Calculated properties

Formula, Symmetry, System, Method, Remark, Result
ordered Mg0.5Cd0.25Zn0.25O, P3m1, -, GGA-PBE, -, conduction-band effective mass 0.23 m0
FeBC, P6_3mc, -, GGA-PBE, -, total magnetic moment per atom 0.89 Bohr magnetons per atom
Na2NiAlF7, Imma, -, optB88-vdW, doubtful: it includes the strain energy of another functional's geometry, E_f -3.01 eV/atom
AlBSbAs, Pm, -, GGA-PBEsol, -, "E_mix (ref. B2SbAs and Al2SbAs, both R3m) 194.4 meV per atom"
FeNiB2, Pmc2_1, -, GGA-PBEsol, -, density of states within about 0.2 eV of the Fermi energy 0.332 states/eV per atom
ordered Hf0.125Zr0.125Ti0.75O2, Pmmm, -, GFN1-xTB (tight binding), -, directional harmonic mean hole mass ⟨1/m_h*⟩⁻¹ 0.832 m0; highest zone-center phonon frequency of the computed cell 687.6 cm⁻¹
Mo2S2SeTe, P3m1, "neutral Te interstitial, 24-atom cell", LDA, "doubtful: the cells may differ in a second way, such as a distortion that only some of them made, so their differences needn't come from the stated change", calculated energy of the lowest unoccupied state relative to the highest occupied state 0.000 eV
ordered Cd0.5Zn0.5Te, P3m1, -, GGA-PBE, -, calculated lowest direct band-gap energy E_dir 0.661 eV
NiPd, P-3m1, -, GGA-PBE, -, a-axis lattice constant 2.681 angstrom; unit cell dimension c 12.85 angstrom
SrLaCuO4, I4mm, "(100) surface, 3.8 Å film", LDA, -, mean distance to the closest neighbouring atom 2.066 angstrom; film thickness t from the outermost nuclear positions 3.019 angstrom; min. internuclear distance 1.893 angstrom
CaGaGeH, P3m1, "(11-20) surface plane, 6.2 Å slab", optB86b-vdW, doubtful: it includes the strain energy of another functional's geometry, surface energy σ 0.95 J/m^2
Ta3Mn3Sn2, P-6m2, -, GGA-PBEsol, -, density of states within about 0.4 eV of the Fermi energy 0.922 states/eV per atom; spin polarization near the Fermi level -3.53 %; largest on-site spin moment 1.814 μB